{"formula": "KYIn2I3Cl3", "sg": "No. 1", "xc": "BEEF-vdW", "volume per atom [Å³ per atom]": 42}
{"formula": "CuRhS2", "sg": "No. 166", "xc": "GGA-PBEsol", "volume per atom [Å³ per atom]": 18}
{"formula": "Rb2PBr5", "sg": "No. 107", "xc": "PET-OMat-S (machine-learned potential)", "volume per atom [Å³ per atom]": 38}
{"formula": "LaLuNi6Cu4", "sg": "No. 191", "xc": "GGA-PBEsol", "volume per atom [Å³ per atom]": 14}
{"formula": "PbCd4Te4Se", "sg": "Imm2", "xc": "LDA", "volume per atom [Å³ per atom]": 34}
{"formula": "InGaTe2", "sg": "No. 8", "xc": "PET-OMAD-S+D3(BJ) (machine-learned potential)", "remark": "doubtful: it relaxed to a cell whose proportions differ from the given one's by over 8%", "volume per atom [Å³ per atom]": 26}
{"formula": "Al2Ga2TiO8", "sg": "No. 12", "xc": "HSE", "volume per atom [Å³ per atom]": 11}
{"formula": "CsRbK2MgAs2", "sg": "R3m", "xc": "GGA-PBEsol", "volume per atom [Å³ per atom]": 41}